Q: What does LAK on r²SCAN geometries give for an O atom (bonded to 2 In and 1 Ga; 2.75 Å from the defect) at interstitial H (charge -1; as a hydroxyl; nearest metals In at 2.6 Å, In at 2.6 Å, Ga at 2.8 Å, Ga at 2.9 Å and In at 2.9 Å) in amorphous In-Ga oxide (In:Ga = 2:1) (remark: such values missed their lab check; a learned potential made the glass; it may ionize in a larger cell; metals trap two of the electrons, and in HSE06 such forms are almost never as stable as charge +1; includes a lasting rearrangement of the glass)?
A: The ¹⁷O quadrupolar coupling constant C_Q is 4.56 MHz.

Q: What does harmonic transition-state theory on RPBE//rev-vdW-DF2 give for the reaction CH3CH(CH3)OH* → CH3CH(CH2)OH* + H* on Mo(110) precovered with 1.7 C6H6 per nm² (1.75 nm² cell) (remark: any barrier to entering the layer is left out; may be too fast, as any rise to the separated fragments isn't counted)?
A: The log10 of the reactive sticking probability at 300 °C, assuming no blocking by the layer is -16.1.

Task: estimate the hybrid DFT (HSE06) result for a regular As-As bond with added 2 H near the interface of Al2O3 on As-terminated In0.5Ga0.5As(001) (1.2 Å into the In0.5Ga0.5As from interface 2, the lower As-terminated (001) face of In0.5Ga0.5As against Al2O3) (remark: one site in one model; a lower state of another sort isn't counted; not checked against measurements).
Answer: energy required to remove 2 H as free atoms, with the charge staying at 0 5.01 eV, energy gained on binding 2 isolated hydrogen atoms, Fermi level at the VBM of In0.5Ga0.5As 5.01 eV, Eb(2 H), free-atom reference, positive if bound, EF = E_VBM + Eg/2 of In0.5Ga0.5As 5.01 eV and E_bind (positive = bound) referenced to 2 H atoms in vacuum, EF = EC of In0.5Ga0.5As 5.01 eV

Task: estimate the RPBE//rev-vdW-DF2 result for Ir(acac)(CO)2* → Ir(acac)(CO)* + CO* on Ir(211) with 2.2 Si per nm² preadsorbed (1.82 nm² cell, acac: acetylacetonate) (remark: it binds differently on the clean surface; the top lies below the separated reactants or products).
Answer: difference in gas-referenced transition-state energy between the covered and clean surfaces (covered − clean) 0.79 eV

Task: estimate the r²SCAN + T-matrix and Boltzmann transport result for Au on In's site in bixbyite In2O3 in Ia-3 (S6-symmetric In site, neutral, 1e20 defects/cm³) (remark: this method missed its lab check).
Answer: avg. phonon-defect scattering rate (ΔM only, f = 0.5 THz) 0.0083 ns⁻¹, avg. phonon-defect scattering rate (ΔM only, f = 1 THz) 0.15 ns⁻¹, avg. phonon-defect scattering rate (ΔM only, f = 1.5 THz) 1.0 ns⁻¹, avg. phonon-defect scattering rate (ΔM only, f = 2 THz) 5.7 ns⁻¹, avg. phonon-defect scattering rate (ΔM only, f = 3 THz) 35 ns⁻¹ and avg. phonon-defect scattering rate (ΔM only, f = 4 THz) 28 ns⁻¹

Task: estimate the transition-state theory on rev-vdW-DF2//r²SCAN+rVV10 result for the reaction O-W(NtBu)2(NMe2)* + H2O → O-W(NtBu)(NHtBu)(NMe2)(OH)* (addition across a double bond; following O-H* + W(NtBu)2(NMe2)2 → O-W(NtBu)2(NMe2)* + HNMe2; the grafted W is bonded to one O of the surface) on α-cristobalite SiO2(101) with 4.9 single silanols per nm² (1.63 nm² cell) (remark: not checked against measurements).
Answer: log10 of the gas-surface reaction rate per available site (s⁻¹) at a reactant partial pressure of 1 Torr and 200 °C 4.6, log10 of the gas-surface reaction rate per available site (s⁻¹) at a reactant partial pressure of 1 Torr and 300 °C 4.1, log10 of the gas-surface reaction rate per available site (s⁻¹) at a reactant partial pressure of 1 Torr and 400 °C 3.8, log10 of the rate constant (s⁻¹) for reaction from the adsorbed state at 100 °C 7.5, log10 of the rate constant (s⁻¹) for reaction from the adsorbed state at 200 °C 8.5 and log10 of the rate constant (s⁻¹) for reaction from the adsorbed state at 300 °C 9.2

Q: What does PBEsol on HSE06 geometries give for the Sc–Ta complex (Sc_Zr–Ta_Zr) in baddeleyite (zirconia) (charge +1, spin 1/2, about C1 symmetry, nucleus: O with 3 Zr at 2.06 to 2.16 Å, 2.73 Å from the atom with the most spin)?
A: The a_iso(¹⁷O) is -2.94 MHz, the ¹⁷O anisotropic HFCC A_aniso (A∥ = A_iso + 2A_aniso) is -9.35 MHz and the spin-up minus spin-down electron count in the atom's Voronoi cell is 0.059 electrons.

Q: What does hybrid DFT (HSE06) give for the Ag–H complex (Ag_Zn–H_i) in wurtzite zinc oxide in P63mc, hexagonal (charge +1, spin 1/2, about Cs symmetry, nucleus: Zn with 4 O at 1.96 to 2.01 Å, 3.76 Å from the atom with the most spin) (remark: sensitive to the k-mesh; the isotropic part lacks core polarization)?
A: The isotropic hyperfine coupling constant of ⁶⁷Zn is -4.67 MHz and the axial hyperfine parameter b(⁶⁷Zn) (where A∥ = a + 2b) is 1.24 MHz.

Task: estimate the RPBE ΔSCF on r²SCAN+rVV10 geometries result for a Co atom (bonded to 4 C and Co, and to 2 Al of the surface) of intact adsorbed dicobalt hexacarbonyl tert-butylacetylene on clean RuAl(110) (coverage = 1.00/nm2) (remark: its lab check passed, but had no case like this; partly dissociated, with a bond stretched by over 18%; its calibration, in a metal, may not carry over; at best metastable, as a reacted form is lower; less sure for a transition metal in a compound).
Answer: Co 2p3/2 binding energy (referenced to the Fermi level, calibrated to one measured line) 778.90 eV

Task: estimate the RPBE on rescaled r²SCAN geometries result for a freestanding 3 nm (010) film of nickel monosilicide in Pnma, orthorhombic (18 layers of atoms, upper face decorated with ordered nitrogen adatoms at an areal density of 3.5 nm⁻²).
Answer: N(EF) per atom of the conductor 0.284 states/(eV atom)

Task: estimate the LAK on r²SCAN geometries result for the O atom (of those within 4 Å) whose 1s level changes most at interstitial H (charge -1) in non-crystalline Ga-Zn oxide of metal composition Ga:Zn = 1:1 (remark: such values missed their lab check; a learned potential made the glass; some sites aren't minima in HSE06; some sites include a lasting rearrangement of the glass; most sites probably have a lower form).
Answer: mean magnitude of the ¹⁷O quadrupolar coupling constant C_Q over 34 sites 3.69 MHz, minimum magnitude of the ¹⁷O quadrupolar coupling constant C_Q over 34 sites 1.75 MHz, maximum magnitude of the ¹⁷O quadrupolar coupling constant C_Q over 34 sites 5.36 MHz, 1σ dispersion in the magnitude of C_Q (e²qQ/h) for ¹⁷O over 34 sites 1.01 MHz, ¹⁷O NMR quadrupolar coupling magnitude abs(C_Q), averaged over the 9 sites with 2 O–Ga and 1 O–Zn bonds each 4.52 MHz and ¹⁷O NMR quadrupolar coupling magnitude abs(C_Q), averaged over the 6 sites with 2 O–Ga and 2 O–Zn bonds each 2.89 MHz

Task: estimate the HSE06//r²SCAN+rVV10 result for a rearranged form of bare β-Si3N4(0001), after adsorbing 2.7 HF per nm² (1.50 nm² cell) (remark: a rebuilt layer, which a real surface needn't reach).
Answer: valence band maximum of the slab's upper half relative to vacuum -6.68 eV and LUMO energy of the top half of the slab with respect to the vacuum level -1.73 eV